Simulation summary

1. RbAu4In2 (I4/mcm, tetragonal): r2SCAN electric field gradient Vzz at Au -20.0 ×10²¹ V/m², EFG asymmetry (Au) 0.95
2. Ba2PtIn (Amm2, orthorhombic): r2SCAN electric field gradient Vzz at Pt -14.4 ×10²¹ V/m², EFG asymmetry (Pt) 0.08
3. Pt2ZrAl (P63/mmc): r2SCAN electric field gradient Vzz at Pt -10.8 ×10²¹ V/m², EFG asymmetry (Pt) 0.00
4. Y3Au2Ga4 (C2/m, monoclinic): r2SCAN electric field gradient Vzz at Au 37.2 ×10²¹ V/m², EFG asymmetry (Au) 0.18, unsigned quadrupole coupling constant (QCC) of Au 492 MHz, highest nuclear quadrupole resonance frequency of gold 247 MHz
5. AgIrBr4 (C2/m, monoclinic): r2SCAN+rVV10 electric field gradient Vzz at Ir -16.0 ×10²¹ V/m², EFG asymmetry (Ir) 0.33, unsigned quadrupole coupling constant (QCC) of Ir 315 MHz, highest nuclear quadrupole resonance frequency of iridium 161 MHz
6. Mg2PtCu (P4/mmm, tetragonal): r2SCAN electric field gradient Vzz at Pt -10.6 ×10²¹ V/m², EFG asymmetry (Pt) 0.00
7. La2Rh4PtGe3 (P-4m2, tetragonal): r2SCAN electric field gradient Vzz at Pt -4.19 ×10²¹ V/m², EFG asymmetry (Pt) 0.00
8. MgHfPt2 (P4/mmm, tetragonal): r2SCAN electric field gradient Vzz at Hf 1.07 ×10²¹ V/m²